Si segregant at the Ti-terminated Rh(111)/TiN(111) coincidence interface, solute coverage 1 atom per 1.00 nm², 16:13 coincidence cell, 13.9° rotation, TiN strained -0.4% and -0.4% by RPBE (remark: the same calculation in r2SCAN missed its lab check; an idealized interface, with no sites tried inside the TiN; the conductor would break within itself first) => effect of solute on work of separation, per solute atom, Rice-Wang (positive = cohesion-enhancing, negative = embrittling), TiN-side fracture surface carrying the solute 0.85 eV
O segregated to the coincidence interface between Cu(001) and TiN(001), solute coverage 1 atom per 0.83 nm², 13:9 coincidence cell, 33.7° rotation, TiN strained 1.5% and 1.5% by RPBE (remark: the same calculation in r2SCAN missed its lab check; an idealized interface, with no sites tried inside the TiN) => effect of solute on work of separation, per solute atom, Rice-Wang (positive = cohesion-enhancing, negative = embrittling), TiN-side fracture surface carrying the solute -1.77 eV
substitutional As on Si sites at the (110) twin boundary of MnP-type NiSi, one impurity atom per 0.68 nm² by r2SCAN (remark: not checked against measurements; the fracture surfaces are metastable) => solute-induced change in the work of separation per solute atom in the Rice-Wang model, lowest-energy site on either fracture surface (negative = embrittling) -1.24 eV, ΔW_sep per unit area with the solute on its preferred fracture surface, at the most stable site -0.29 J/m2, surface segregation energy from a substitutional site in bulk NiSi, solute at its most stable site on either fracture surface (negative if bound) -1.40 eV
Al at a Σ = 5 (001) twist boundary in fcc Ir, one impurity atom per 0.74 nm² by PBEsol (remark: only its sign in r2SCAN was checked against measurements) => ΔW_sep per solute atom (Rice-Wang), as-cleaved solute site, negative for embrittlement -0.16 eV